Formula  Symmetry  System  Theory  Electron affinity [eV]
TiRuO₃  P2₁/m, no. 11  (110)-oriented surface, 10.8 Å film  PBEsol+U  4.2